* Cu₂Hg₂Ga₂TeS₅ (P1), at the lattice parameters of Cu₂Hg₂In₂TeS₅: DFT (r2SCAN) softest optical mode frequency at q = 0 (negative if unstable) 27.22 1/cm
* W₂CSi (Pmm2): DFT (PBEsol) bulk modulus 261 GPa
* TaRh (P2/m): PET-MAD-S 1.6 (machine-learned potential) cell volume per atom 15.6 Å³/atom
* Y₃As₂Se (C2/m): PET-OMat-S (machine-learned potential) cell volume per atom 24.5 Å³/atom